compound & system & theory & remark & result \\
\hline
interstitial H in the Rh(111) subsurface & the most weakly bound atom of an adsorbed layer of 10.6 H atoms/nm² (6 per cell), with the others left on the surface, most stable site up to 2.15 Å deep & RPBE on rescaled rev-vdW-DF2 geometries & the same calculation in rev-vdW-DF2 missed its lab check on pure metals & energy relative to the adsorbed state H* 0.62 eV \\
gaseous CH2NMe2 & name: dimethylaminomethyl radical & CCSD(T)//ωB97X-D3(BJ) & the ion is at best metastable & electron affinity (adiabatic) -0.21 eV \\
AlH(OH)⁻ + OH channel of dissociative attachment to AlH(OH)2 in the gas phase & - & ωB97M-V//ωB97X-D3(BJ) & not checked against measurements & 0 K thermochemical limit for the reaction 4.46 eV \\
gas-phase dissociation PCl2(SMe) → PCl2 + SMe & - & PBE0-D3(BJ)//ωB97X-D3(BJ) & not checked against measurements & bond dissociation energy D_0 2.61 eV \\
amorphous SiO2 with 4.1 OH per nm² & reaction O-H* + Si(nPr)(OMe)3 → O-Si(nPr)(OMe)2* + MeOH (first ligand exchange), 1.45 nm² cell & transition-state theory on rev-vdW-DF2//r2SCAN+rVV10 & r2SCAN+rVV10 missed its lab check on barriers; one patch of a glass that a learned potential made & log10 of the rate constant in s⁻¹ from the adsorbed state at 100 °C -5.9; log10 of the rate constant in s⁻¹ from the adsorbed state at 200 °C -2.0; log10 of the rate constant in s⁻¹ from the adsorbed state at 300 °C 0.5; log10 of the rate constant in s⁻¹ from the adsorbed state at 400 °C 2.3 \\
W(110) with its terrace covered by 3.5 Cl per nm² & etch step *WCl + *Cl → WCl2(g) (the W is an adatom, and takes Cl from the terrace), 1.13 nm² cell & rev-vdW-DF2//r2SCAN+rVV10 & not checked against measurements & reaction energy with the products still adsorbed -0.08 eV \\
GeO2/Ge(001) stack (structure 2) & mean line of the regular Ge atoms inside the amorphous GeO2 in a stack & PBEsol ΔSCF on HSE06 geometries & one small model of the interface; includes this model's interface dipole & Ge 2p BE shift (reference: mean Ge⁰ peak position inside the Ge layer) 2.02 eV \\
bare Mo(110) & As atom (bonded to 4 Mo of the surface) of reacted AsH3 (split into As (on Mo) and 3 × H (on Mo)), coverage 0.89 per nm² & PBEsol ΔSCF on r2SCAN+rVV10 geometries & not checked against measurements; other products may be lower & shift in As 3d5/2 core ionisation energy (binding energy plus adsorbate-free surface work function) relative to arsenic attached to 3 H in AsH3 gas -3.87 eV \\
reaction CH* → C* + H* on Al-terminated γ-TiAl(110) & - & rev-vdW-DF2 & not checked against measurements & ΔrE for separately adsorbed species -0.02 eV \\
amorphous In-Ga-Zn oxide (In:Ga:Zn = 4:1:1) & In atom (bonded to 5 O at 2.07 to 2.27 Å), defect-free, quenched sample 1 & r2SCAN & such values missed their lab check, which had only other elements; a learned potential made the glass & ¹¹⁵In quadrupole coupling C_Q (eQV_zz/h) 230 MHz; EFG asymmetry parameter η 0.59 \\
an As vacancy near the interface of Al2O3 on cation-terminated In0.5Ga0.5As(001) & 7.9 Å into the In0.5Ga0.5As from interface 2, the lower cation-terminated (001) face of In0.5Ga0.5As against Al2O3, at a site bonded to 2 Ga + 2 In & HISS & one site in one model; includes a wider rearrangement of the stack; the same calculation in HSE06 missed its lab check & spacing of the (q/q−1) and (q+1/q) charge transition levels, U_eff = ε(q/q−1) − ε(q+1/q), at q = -1 0.47 eV \\
a-InGaZnO4 obtained at a quenching rate of 3 K ps⁻¹ & O atom (bonded to 2 In and 2 Zn; 3.08 Å from the defect) at an O vacancy holding one H (charge -1; as H on metal; the missing O was bonded to 2 Ga and 2 Zn; nearest metals Zn at 1.3 Å, Zn at 1.6 Å, Ga at 2.3 Å, In at 2.8 Å and Ga at 3.2 Å) & r2SCAN & not checked against measurements; a learned potential made the glass; it may ionize in a larger cell; metals trap two of the electrons, and in HSE06 such forms are almost never as stable as charge +1; without the cell's charged background, about 0.2 eV higher per unit of positive charge; with the core hole its sign may differ & ΔEB(O 1s, initial state) with respect to the pristine-film O average 0.04 eV; initial-state O 1s core-level shift (CLS) from the same atom's binding energy in the pristine structure -0.26 eV \\
clean (010) surface of orthorhombic NiSi (Pnma, b < a and b < c) & reaction MoCl5 → MoCl4* + Cl* at a full inhibitor layer of (dimethylamino)trimethylsilane (bound by SiMe3(NMe2) → SiC5H14N* + ½ H2; 0.9 per nm²), 1.13 nm² cell, gas at 10 Pa & transition-state theory on optB88-vdW//r2SCAN+rVV10 & not checked against measurements; an unconfirmed saddle; other bonds change too; the slab has a lower form; with estimated vibrations & log10 of the net turnover frequency in s⁻¹ at 250 °C, neglecting competing reactions 4.1; log10 of the net turnover frequency in s⁻¹ at 400 °C, neglecting competing reactions 4.1; log10 of the net turnover frequency in s⁻¹ at 550 °C, neglecting competing reactions 4.0 \\
the aqueous conversion of [Ta(C3H6NO3)(OH)4] (octahedral, singlet, ligand bound by 1 alcohol O and 1 carboxyl O, protonated at amine N) to [Ta(C3H5NO3)(OH)3] (octahedral, singlet, ligand bound by 1 alcohol O, 1 amine N and 1 carboxyl O) & balanced by liquid water; ligand, in any protonation state: L-serinate & r2SCAN-D4/SMD//B3LYP-D4 with no outer waters & not checked against measurements & standard Gibbs free energy change at 25 °C -4.6 kJ mol⁻¹ \\
IrOCp adsorbed on Ir(211) & - & r2SCAN+rVV10//rev-vdW-DF2 & the same calculation in rev-vdW-DF2 missed its lab check; some starts fell apart, so it may be short-lived & formation energy relative to Ir(s), CH4(g), H2O(g) and H2(g) 4.77 eV \\
P on Se's site in free-standing monolayer 1T-PtSe2 & - & HSE06 & a hybrid suits the metal reservoir poorly; a lower bound, as the guest's own compounds aren't counted; not checked against measurements & formation energy of the defect in its neutral state, Pt-rich, with P from black P 0.19 eV; formation energy of the defect in its neutral state, Se-rich, with P from black P 0.97 eV \\